Computed values

With DFT (LDA), we obtain for monoclinic Sc6Bi2SbS3 in C2/m, #12 (remark: doubtful: it includes the strain energy of another functional's geometry) a formation energy of -1.42 eV/atom.

Calculations on tetragonal In4P2AsSb in I-4, #82 with DFT (r2SCAN) yield a formation energy of -0.33 eV/atom.

Calculations on rhombohedral V6Nb in R-3, #148 with BEEF-vdW yield a volume of 14.2 Å³/atom.

Calculations on tetragonal ScTaO4 in I4_1/a, #88 with DFT (LDA) yield a mean electron effective mass of 1.63 m_e.